Relaxed structures from a DFT study of an As vacancy near the interface of Al2O3 on Ga-terminated GaAs(001)

They can include metastable forms and reference structures, such as a clean host or a free molecule. Learned potentials proposed many of the starting structures, and made any amorphous part.

A periodic cell (Al56As47Ga56H2O95, charge +2, net moment 1 μB), relaxed in r2SCAN:
256
Lattice="11.3358 0 0 0 11.3358 0 -0.0466 0.1965 31.2178" pbc="T T T"
Ga 8.161 2.758 0.25
Ga 8.669 8.716 0.157
Ga 2.575 8.84 0.23
O 1.711 4.098 0.273
Ga 5.794 5.53 0.308
Ga 0.137 11.274 0.306
Ga 5.27 0.495 0.489
Ga 2.866 2.924 0.981
As 9.812 4.314 1.385
As 1.257 7.177 1.478
As 7.062 7.293 1.485
As 4.098 10.082 1.71
As 9.897 10.086 1.739
As 1.338 1.354 1.919
As 6.962 1.496 1.886
As 4.367 4.475 1.947
Ga 8.46 5.774 2.908
Ga 11.224 2.997 2.981
Ga 2.698 5.879 3.031
Ga 5.614 8.637 2.998
Ga 11.301 8.568 3.051
Ga 8.454 0.078 3.192
Ga 2.787 0.04 3.302
Ga 5.704 3.016 3.33
As 1.329 4.386 4.444
As 9.847 7.164 4.445
As 9.851 1.599 4.51
As 4.165 7.268 4.468
As 7.001 9.995 4.53
As 4.207 1.548 4.609
As 7.13 4.491 4.581
As 1.321 9.962 4.597
Ga 11.257 0.141 5.929
Ga 2.746 2.994 5.93
Ga 11.277 5.795 5.896
Ga 5.599 5.875 5.924
Ga 8.45 8.581 5.913
Ga 5.627 0.114 5.983
Ga 8.47 2.992 5.965
Ga 2.798 8.621 5.99
As 4.195 4.413 7.321
As 9.84 10.041 7.337
As 1.368 1.537 7.355
As 7.047 1.56 7.36
As 9.876 4.401 7.362
As 1.35 7.203 7.354
As 6.994 7.286 7.404
As 4.201 10.056 7.403
Ga 5.571 2.947 8.744
Ga 11.296 2.972 8.743
Ga 8.443 5.834 8.748
Ga 2.791 0.128 8.824
Ga 8.408 0.091 8.776
Ga 2.8 5.823 8.761
Ga 11.28 8.648 8.771
Ga 5.632 8.746 8.906
As 1.348 4.408 10.122
As 9.908 1.466 10.158
As 4.21 1.559 10.224
As 6.972 4.413 10.154
As 4.195 7.244 10.209
As 9.82 7.26 10.179
As 1.365 10.037 10.235
As 6.984 10.256 10.373
Ga 8.695 3.186 11.282
Ga 2.722 2.985 11.525
Ga 11.317 5.858 11.532
Ga 5.583 5.826 11.646
Ga 8.374 8.659 11.609
Ga -0.009 0.13 11.689
Ga 2.82 8.652 11.686
Ga 5.678 0.534 12.001
As 4.16 4.317 12.928
As 9.957 4.362 12.931
As 1.435 1.54 13.043
As 1.388 7.138 13.045
As 6.995 7.254 13.05
As 9.905 9.95 13.036
As 4.317 10.087 13.051
Ga 5.524 2.6 14.042
Ga 8.443 5.704 14.26
Ga -0.014 2.947 14.423
Ga 2.895 0.112 14.475
Ga 2.811 5.659 14.457
Ga -0.013 8.525 14.52
Ga 5.532 8.582 14.595
Ga 8.719 10.989 14.833
As 6.914 4.233 15.366
As 9.899 1.502 15.831
As 9.829 6.973 15.813
As 1.582 9.914 15.779
As 4.157 1.635 15.913
As 1.367 4.29 15.95
As 4.01 7.157 15.894
As 7.048 9.868 16.171
Ga 8.18 2.902 16.872
Ga 0.267 0.16 16.99
Ga 5.612 5.693 16.964
Ga 5.8 0.408 17.226
Ga 0.174 5.954 17.333
Ga 8.211 7.888 17.378
Ga 2.39 2.701 17.614
Ga 2.624 8.58 17.75
O 6.997 1.764 17.862
O 6.657 7.022 17.909
O 0.886 7.665 17.897
H 5.075 4.611 17.951
O 1.324 1.202 18.186
O 8.691 3.71 18.415
O 11.179 10.378 18.424
O 4.327 8.381 18.601
O 4.769 11.249 18.677
Al 11.085 8.674 18.827
O 11.255 5.059 18.914
O 9.42 7.951 18.869
O 2.842 3.869 18.982
O 2.34 9.949 19.22
Al 7.53 2.404 19.493
Al 5.8 7.563 19.507
Al 1.125 11.255 19.583
Al 10.021 3.854 19.658
Al 4.076 9.73 19.783
Al 5.193 0.788 20.115
O 6.382 3.752 20.064
Al 4.377 4.03 20.093
Al 1.374 4.738 20.141
O 4.88 6.01 20.164
O 6.909 0.749 20.295
O 9.14 2.278 20.254
O 0.344 3.148 20.333
O 1.867 6.593 20.276
O 7.317 6.878 20.379
O 6.074 9.296 20.357
Al 8.855 7.657 20.6
O -0.027 8.586 20.594
O 4.337 2.223 20.706
O 9.044 4.886 20.845
Al 7.235 5.164 20.798
O 10.891 11.26 20.763
O 1.853 0.858 21.005
Al 3.455 6.67 21.034
O 3.87 8.412 21.134
O 8.724 9.343 21.102
Al 7.317 10.479 21.178
O 4.282 10.998 21.177
Al 9.732 1.114 21.336
O 3.054 4.636 21.267
Al 0.562 7.059 21.418
O 0.3 5.273 21.648
Al 10.386 9.789 21.599
Al 0.893 2.192 21.666
Al 3.379 1.167 21.839
O 9.872 7.11 22.047
O 8.556 0.228 22.203
Al 5.005 9.251 22.268
Al 9.983 5.236 22.395
O 6.746 5.185 22.508
O 10.755 1.837 22.604
O 2.164 2.717 22.814
O 6.459 10.305 22.815
O 3.535 6.538 22.901
Al 2.966 4.462 23.031
O 1.038 7.662 23.024
O 6.035 7.85 23.024
O 6.663 2.087 23.251
O 9.009 3.834 23.301
Al 5.382 6.165 23.324
O 10.743 9.676 23.327
O 3.983 0.818 23.465
Al 7.217 3.773 23.501
O 4.62 4.358 23.606
O 3.704 9.379 23.599
Al 7.653 0.33 23.743
Al 10.636 7.598 23.842
Al 2.632 7.892 23.805
Al 9.835 2.441 23.998
O 10.627 5.801 24.026
Al 7.138 8.834 24.084
O 1.482 0.674 24.282
Al 5.33 1.595 24.276
O 8.24 10.17 24.547
Al 0.37 10.654 24.479
Al 3.068 10.872 24.471
Al 1.532 2.553 24.62
O 2.022 4.422 24.559
O 8.766 7.791 24.681
O 8.751 1.379 24.832
O 11.15 3.068 24.957
O 1.75 9.673 25.028
O 6.801 4.196 25.147
O 5.28 6.269 25.076
O 6.418 0.477 25.208
Al 4.989 4.436 25.401
Al 10.861 4.787 25.406
O 4.668 2.63 25.51
O 2.314 7.165 25.478
Al 9.468 9.374 25.507
O 11.007 8.155 25.581
O 6.103 8.941 25.614
O 10.593 10.77 25.828
O 3.979 11.376 25.948
Al 2.237 5.442 26.02
Al 1.324 8.446 26.246
O 9.381 5.12 26.335
Al 5.838 7.321 26.338
Al 7.784 1.147 26.417
O 2.023 2.294 26.381
Al 5.644 10.507 26.375
Al 8.952 7.084 26.506
Al 3.698 1.716 26.607
Al 7.59 4.56 26.698
O 3.746 4.845 26.654
O 0.618 5.219 26.744
O 7.326 6.491 26.811
O 7.924 2.779 27.038
O 8.858 8.9 27.098
O 4.597 7.219 27.584
Al 10.534 11.086 27.556
O 6.67 11.491 27.617
O 9.068 0.681 27.811
Al 0.862 2.295 27.782
O 6.053 4.516 27.807
O 2.086 9.004 27.767
O 4.834 9.824 27.86
O 0.698 0.55 28.026
O 10.675 3.158 27.996
O 9.935 6.907 28.003
Al 10.4 5.166 28.103
O 4.35 1.676 28.221
Al 4.511 5.522 28.261
Al 9.014 2.654 28.43
Al 3.746 8.527 28.401
O 11.004 9.694 28.51
O 8.641 4.506 28.77
Al 9.652 8.543 28.758
Al 4.839 11.311 28.77
Al 1.423 10.352 28.912
O 1.853 2.831 29.139
O 3.066 5.349 29.162
Al 7.693 11.459 29.216
Al 6.964 4.872 29.287
O 3.028 11.286 29.303
Al 3.139 1.716 29.536
O 0.108 5.352 29.586
O 5.709 6.063 29.721
O 8.423 9.847 29.717
Al 1.715 4.569 29.807
O 8.287 1.851 29.887
O 3.523 8.47 30.086
O 6.011 11.459 30.095
H 10.781 0.993 30.404
O 9.785 7.734 30.478
O 1.168 10.152 30.706
O 6.902 4.243 30.931
O 3.938 1.986 31.065
Ga 10.86 6.272 31.128

A periodic cell (Al56As47Ga56H2O95, charge +2, net moment 1 μB), relaxed in r2SCAN:
256
Lattice="11.3358 0 0 0 11.3358 0 -0.0466 0.1965 31.2178" pbc="T T T"
Ga 8.686 8.702 0.16
Ga 2.59 8.822 0.227
Ga 8.178 2.742 0.251
O 1.729 4.078 0.279
Ga 5.812 5.511 0.315
Ga 0.153 11.255 0.31
Ga 5.288 0.472 0.488
Ga 2.884 2.902 0.985
As 9.841 4.288 1.383
As 1.284 7.151 1.478
As 7.089 7.267 1.491
As 4.126 10.051 1.708
As 9.924 10.058 1.745
As 1.366 1.325 1.923
As 6.993 1.461 1.883
As 4.392 4.446 1.954
Ga 8.49 5.742 2.909
Ga 11.253 2.969 2.985
Ga 2.723 5.849 3.036
Ga 5.64 8.604 3.004
Ga 11.33 8.539 3.052
Ga 8.489 0.049 3.198
Ga 5.731 2.974 3.325
Ga 2.818 11.344 3.301
As 9.884 7.124 4.443
As 9.902 1.555 4.522
As 1.366 4.345 4.451
As 4.201 7.223 4.477
As 7.036 9.961 4.53
As 4.24 1.509 4.612
As 7.17 4.436 4.573
As 1.365 9.919 4.596
Ga 11.325 0.102 5.944
Ga 2.78 2.951 5.942
Ga 5.632 5.804 5.916
Ga 11.312 5.756 5.898
Ga 8.489 8.543 5.904
Ga 5.663 0.075 5.985
Ga 8.511 2.945 5.967
Ga 2.833 8.581 5.995
As 4.238 4.348 7.342
As 9.897 9.994 7.323
As 1.449 1.481 7.395
As 7.079 1.522 7.363
As 9.929 4.341 7.362
As 1.397 7.151 7.357
As 7.044 7.202 7.369
As 4.243 10.013 7.405
Ga 8.467 0.054 8.742
Ga 8.488 5.771 8.737
Ga 0.013 2.921 8.754
Ga 5.604 2.88 8.789
Ga 2.831 5.761 8.77
Ga 0 8.608 8.765
Ga 5.653 8.63 8.844
Ga 2.908 0.103 8.897
As 9.91 7.16 10.148
As 9.936 1.429 10.153
As 1.435 4.311 10.153
As 7.003 4.379 10.162
As 4.214 7.195 10.212
As 1.409 10.011 10.23
As 7.101 10.046 10.24
As 4.417 1.436 10.376
Ga 8.723 3.149 11.284
Ga 0.044 5.781 11.535
Ga 2.801 2.849 11.559
Ga 8.504 8.564 11.572
Ga 5.645 5.83 11.651
Ga 2.836 8.623 11.685
Ga -0.014 11.397 11.683
Ga 6.068 0.127 12.033
As 4.113 4.38 12.916
As 9.947 4.357 12.937
As 1.385 1.533 13.048
As 1.344 7.174 13.047
As 6.991 7.3 13.045
As 9.857 9.966 13.031
As 4.317 10.062 13.065
Ga 8.459 5.783 14.219
Ga 8.122 11.3 14.188
Ga 2.867 0.139 14.431
Ga 11.238 2.924 14.46
Ga 2.722 5.71 14.469
Ga 11.274 8.6 14.517
Ga 5.174 3.217 14.682
Ga 5.486 8.597 14.658
As 9.72 1.387 15.623
As 7.016 4.423 15.574
As 9.809 7.036 15.813
As 1.559 9.963 15.778
As 1.297 4.3 15.947
As 3.96 7.161 15.923
As 4.047 1.604 16.043
As 7.055 9.958 16.044
Ga 0.124 0.171 16.934
Ga 8.235 2.826 16.871
Ga 5.599 5.811 17.068
Ga 5.816 0.38 17.244
Ga 0.13 5.984 17.334
Ga 8.182 8.009 17.349
Ga 2.276 2.728 17.64
Ga 2.592 8.604 17.741
O 6.979 1.769 17.866
O 6.632 7.16 17.94
O 0.858 7.69 17.894
H 5.039 4.69 18.003
O 1.178 1.24 18.15
O 8.72 3.667 18.405
O 11.114 10.397 18.396
O 4.28 8.413 18.622
O 4.755 11.251 18.685
Al 11.052 8.699 18.817
O 11.23 5.09 18.918
O 9.386 7.989 18.854
O 2.793 3.891 18.99
O 2.284 9.993 19.206
Al 7.516 2.422 19.496
Al 5.779 7.624 19.549
Al 1.059 11.294 19.548
Al 10.008 3.869 19.667
Al 4.004 9.762 19.792
Al 5.174 0.801 20.119
O 6.371 3.779 20.053
Al 4.355 4.051 20.086
Al 1.353 4.766 20.137
O 4.869 6.048 20.179
O 6.89 0.762 20.302
O 9.103 2.313 20.302
O 0.318 3.172 20.329
O 1.849 6.615 20.275
O 7.299 6.903 20.392
O 6.05 9.319 20.399
Al 8.842 7.675 20.59
O 11.284 8.605 20.583
O 4.321 2.245 20.697
O 10.861 11.278 20.748
O 9.027 4.917 20.837
Al 7.217 5.189 20.801
O 1.827 0.894 20.97
Al 3.434 6.693 21.038
O 3.834 8.44 21.143
O 8.705 9.358 21.104
Al 7.305 10.5 21.193
O 4.244 11.023 21.177
Al 9.712 1.13 21.347
O 3.043 4.66 21.266
Al 0.542 7.08 21.413
O 0.287 5.291 21.646
Al 10.367 9.807 21.595
Al 0.874 2.215 21.657
Al 3.346 1.197 21.833
O 9.863 7.128 22.044
O 8.546 0.234 22.212
Al 4.997 9.269 22.262
Al 9.969 5.253 22.391
O 6.738 5.197 22.512
O 10.749 1.843 22.608
O 2.155 2.726 22.803
O 6.445 10.326 22.828
O 3.524 6.553 22.905
Al 2.959 4.479 23.028
O 1.028 7.679 23.02
O 6.024 7.865 23.021
O 6.656 2.097 23.249
O 9.003 3.845 23.296
Al 5.372 6.18 23.321
O 10.734 9.692 23.321
O 3.967 0.839 23.458
Al 7.212 3.782 23.498
O 4.611 4.369 23.603
O 3.701 9.395 23.599
Al 7.644 0.34 23.751
Al 10.627 7.61 23.838
Al 2.622 7.912 23.803
Al 9.829 2.454 23.999
O 10.619 5.813 24.024
Al 7.129 8.845 24.082
O 1.475 0.682 24.278
Al 5.321 1.605 24.27
Al 0.363 10.662 24.475
Al 3.063 10.885 24.464
Al 1.528 2.559 24.617
O 2.018 4.428 24.557
O 8.232 10.18 24.556
O 8.762 7.801 24.678
O 8.747 1.389 24.833
O 11.148 3.078 24.954
O 1.744 9.679 25.022
O 6.798 4.198 25.147
O 5.281 6.275 25.073
O 6.41 0.49 25.209
Al 4.985 4.444 25.395
Al 10.862 4.797 25.401
O 4.662 2.64 25.507
O 2.31 7.172 25.474
Al 9.461 9.38 25.51
O 11.002 8.161 25.579
O 6.1 8.944 25.613
O 10.59 10.774 25.828
O 3.976 11.383 25.942
Al 2.238 5.45 26.018
Al 1.32 8.453 26.243
O 9.382 5.12 26.334
Al 5.842 7.324 26.337
Al 7.782 1.151 26.418
O 2.022 2.297 26.379
Al 5.64 10.512 26.367
Al 8.957 7.085 26.505
Al 3.699 1.721 26.605
Al 7.591 4.562 26.695
O 3.748 4.853 26.654
O 0.619 5.225 26.741
O 7.33 6.492 26.808
O 7.928 2.782 27.042
O 8.86 8.899 27.102
O 4.606 7.217 27.587
Al 10.539 11.085 27.557
O 6.673 11.488 27.615
O 9.07 0.677 27.81
Al 0.869 2.291 27.784
O 6.061 4.516 27.811
O 2.09 9.004 27.763
O 4.834 9.825 27.851
O 0.704 0.546 28.027
O 10.683 3.155 27.995
O 9.943 6.905 28.002
Al 10.41 5.164 28.103
O 4.356 1.674 28.218
Al 4.522 5.521 28.265
Al 9.021 2.654 28.43
Al 3.751 8.527 28.394
O 11.01 9.691 28.509
O 8.655 4.504 28.776
Al 9.66 8.539 28.759
Al 4.85 11.31 28.765
Al 1.431 10.348 28.912
O 1.862 2.821 29.142
O 3.085 5.334 29.174
Al 7.705 11.451 29.212
Al 6.977 4.863 29.291
O 3.037 11.281 29.302
Al 3.151 1.709 29.538
O 0.124 5.344 29.586
O 5.725 6.056 29.731
O 8.436 9.838 29.722
Al 1.73 4.557 29.813
O 8.299 1.844 29.885
O 3.533 8.459 30.078
O 6.023 11.448 30.09
H 10.79 0.977 30.416
O 9.803 7.723 30.478
O 1.183 10.135 30.705
O 6.918 4.227 30.934
O 3.957 1.967 31.067
Ga 10.876 6.261 31.128

A periodic cell (Al56As47Ga56H2O95, charge +1), relaxed in r2SCAN:
256
Lattice="11.3358 0 0 0 11.3358 0 -0.0466 0.1965 31.2178" pbc="T T T"
Ga 8.666 8.699 0.167
Ga 2.574 8.824 0.241
Ga 8.161 2.743 0.267
O 1.73 4.092 0.263
Ga 5.792 5.506 0.327
Ga 0.132 11.258 0.317
Ga 5.271 0.479 0.499
Ga 2.864 2.909 0.991
As 9.813 4.291 1.388
As 1.26 7.155 1.481
As 7.063 7.269 1.488
As 4.106 10.061 1.709
As 9.895 10.063 1.743
As 1.338 1.336 1.919
As 6.966 1.467 1.893
As 4.368 4.45 1.962
Ga 8.458 5.741 2.914
Ga 11.22 2.968 2.989
Ga 2.695 5.85 3.042
Ga 5.614 8.613 3.002
Ga 11.296 8.54 3.053
Ga 8.456 0.046 3.205
Ga 5.699 2.981 3.341
Ga 2.791 11.354 3.296
As 9.849 7.123 4.443
As 9.856 1.564 4.518
As 1.323 4.354 4.45
As 4.166 7.241 4.466
As 7.004 9.959 4.54
As 4.201 1.518 4.622
As 7.135 4.448 4.581
As 1.332 9.93 4.584
Ga 11.281 0.104 5.915
Ga 2.723 2.955 5.937
Ga 5.594 5.831 5.9
Ga 11.267 5.753 5.902
Ga 8.448 8.525 5.907
Ga 5.636 0.09 5.981
Ga 8.471 2.951 5.971
Ga 2.791 8.587 5.978
As 4.171 4.396 7.303
As 9.878 9.979 7.298
As 1.347 1.506 7.382
As 7.047 1.529 7.371
As 9.878 4.353 7.375
As 1.351 7.164 7.354
As 7.01 7.189 7.391
As 4.2 10.02 7.383
Ga 8.494 0.055 8.708
Ga 5.566 2.976 8.714
Ga 2.803 0.099 8.801
Ga 11.244 2.918 8.789
Ga 8.432 5.733 8.78
Ga 2.777 5.783 8.764
Ga 5.619 8.646 8.812
Ga 11.29 8.6 8.768
As 1.355 4.34 10.144
As 4.249 1.535 10.19
As 9.823 1.465 10.197
As 6.993 4.31 10.198
As 4.189 7.215 10.202
As 9.838 7.183 10.171
As 1.373 10.021 10.225
As 7.066 10.093 10.192
Ga 2.734 2.895 11.522
Ga 11.224 5.701 11.544
Ga 11.296 0.126 11.62
Ga 6.017 0.495 11.633
Ga 8.051 2.527 11.587
Ga 5.631 5.806 11.578
Ga 8.407 8.597 11.566
Ga 2.864 8.685 11.669
As 9.737 4.149 12.814
As 4.096 4.391 12.887
As 1.382 1.539 13.037
As 1.327 7.138 12.993
As 6.99 7.253 13.029
As 9.902 9.942 13.003
As 4.449 10.223 12.974
Ga 8.503 5.723 14.158
Ga 2.91 0.151 14.371
Ga 11.246 3.003 14.358
Ga 2.733 5.739 14.441
Ga -0.002 8.552 14.497
Ga 5.533 8.639 14.525
Ga 5.184 3.227 14.628
Ga 8.719 11.007 14.775
As 7.014 4.433 15.549
As 1.613 9.963 15.747
As 9.894 1.507 15.8
As 9.83 6.997 15.791
As 1.324 4.307 15.93
As 4.002 7.223 15.859
As 4.077 1.612 16.014
As 7.052 9.901 16.133
Ga 8.212 2.88 16.892
Ga 0.263 0.174 16.965
Ga 5.594 5.834 17.024
Ga 5.827 0.41 17.241
Ga 0.163 5.975 17.321
Ga 8.226 7.937 17.36
Ga 2.326 2.744 17.626
Ga 2.643 8.592 17.696
O 6.994 1.783 17.88
O 6.66 7.127 17.949
O 0.902 7.681 17.886
H 5.007 4.741 17.978
O 1.28 1.236 18.191
O 8.708 3.702 18.434
O 11.172 10.395 18.406
O 4.316 8.399 18.625
O 4.78 11.248 18.682
Al 11.105 8.692 18.814
O 11.251 5.087 18.917
O 9.434 7.972 18.86
O 2.817 3.901 18.997
O 2.32 9.98 19.209
Al 7.531 2.429 19.51
Al 5.806 7.614 19.545
Al 1.108 11.283 19.569
Al 10.024 3.877 19.672
Al 4.03 9.748 19.791
Al 5.192 0.796 20.117
O 6.379 3.781 20.066
Al 4.373 4.051 20.096
Al 1.373 4.763 20.136
O 4.899 6.047 20.2
O 6.907 0.765 20.308
O 9.128 2.309 20.297
O 0.338 3.17 20.338
O 1.872 6.609 20.283
O 7.328 6.908 20.398
O 6.069 9.315 20.406
Al 8.873 7.677 20.589
O -0.021 8.603 20.587
O 4.337 2.24 20.698
Al 7.228 5.195 20.807
O 10.886 11.279 20.754
O 9.041 4.915 20.85
O 1.847 0.883 21
Al 3.456 6.692 21.046
O 3.85 8.439 21.15
O 8.73 9.363 21.097
Al 7.324 10.499 21.194
O 4.267 11.019 21.178
Al 9.734 1.129 21.348
O 3.065 4.658 21.277
Al 0.565 7.077 21.419
O 0.302 5.291 21.65
Al 10.393 9.805 21.592
Al 0.894 2.214 21.667
Al 3.373 1.191 21.838
O 9.884 7.132 22.048
O 8.561 0.239 22.213
Al 5.014 9.27 22.263
Al 9.985 5.255 22.397
O 6.752 5.202 22.52
O 10.764 1.845 22.613
O 2.169 2.732 22.814
O 6.463 10.327 22.829
O 3.539 6.556 22.914
Al 2.974 4.481 23.039
O 1.044 7.679 23.025
O 6.037 7.867 23.028
O 6.668 2.104 23.256
O 9.016 3.847 23.302
Al 5.385 6.182 23.33
O 10.751 9.694 23.32
O 3.986 0.84 23.464
Al 7.225 3.789 23.508
O 4.625 4.372 23.616
O 3.717 9.399 23.604
Al 7.656 0.34 23.752
Al 10.641 7.613 23.839
Al 2.637 7.916 23.811
Al 9.839 2.453 24.003
O 10.631 5.816 24.027
Al 7.141 8.845 24.092
O 1.488 0.685 24.282
Al 5.335 1.609 24.28
Al 0.375 10.665 24.478
Al 3.075 10.888 24.469
Al 1.537 2.566 24.622
O 2.023 4.435 24.562
O 8.246 10.181 24.555
O 8.769 7.802 24.681
O 8.758 1.388 24.835
O 11.155 3.08 24.958
O 1.757 9.679 25.02
O 5.293 6.282 25.081
O 6.421 0.488 25.21
O 6.813 4.208 25.154
Al 5.002 4.449 25.411
Al 10.866 4.799 25.406
O 4.676 2.642 25.518
O 2.317 7.176 25.48
Al 9.472 9.382 25.513
O 11.012 8.168 25.577
O 6.109 8.951 25.621
O 10.601 10.776 25.829
O 3.984 11.389 25.946
Al 2.24 5.454 26.027
Al 1.326 8.458 26.246
O 9.385 5.127 26.332
Al 5.847 7.331 26.347
Al 7.791 1.147 26.422
O 2.027 2.302 26.381
Al 5.647 10.518 26.38
Al 8.956 7.09 26.509
Al 3.704 1.727 26.612
Al 7.6 4.565 26.714
O 3.751 4.856 26.65
O 0.621 5.228 26.744
O 7.332 6.499 26.819
O 7.924 2.779 27.039
O 8.863 8.904 27.101
O 4.606 7.227 27.588
Al 10.54 11.088 27.559
O 6.681 11.489 27.615
O 9.076 0.683 27.806
Al 0.864 2.298 27.784
O 6.047 4.52 27.799
O 2.088 9.013 27.763
O 4.83 9.832 27.858
O 0.704 0.552 28.025
O 10.674 3.159 27.995
O 9.944 6.912 28
Al 10.4 5.17 28.107
O 4.352 1.676 28.227
Al 4.506 5.532 28.266
Al 9.013 2.651 28.433
Al 3.745 8.531 28.401
O 11.007 9.694 28.508
O 8.627 4.51 28.752
Al 9.654 8.544 28.769
Al 4.83 11.309 28.783
Al 1.424 10.351 28.923
O 1.86 2.836 29.132
O 3.031 5.38 29.123
Al 7.693 11.453 29.223
Al 6.949 4.855 29.292
O 3.023 11.289 29.304
Al 3.139 1.718 29.545
O 0.098 5.343 29.59
O 5.684 6.034 29.732
O 8.426 9.84 29.717
Al 1.712 4.574 29.803
O 8.284 1.846 29.884
O 3.518 8.477 30.081
O 6.012 11.451 30.094
H 10.777 0.964 30.401
O 9.784 7.724 30.476
O 1.17 10.14 30.709
O 6.899 4.221 30.929
O 3.945 1.977 31.066
Ga 10.858 6.26 31.144
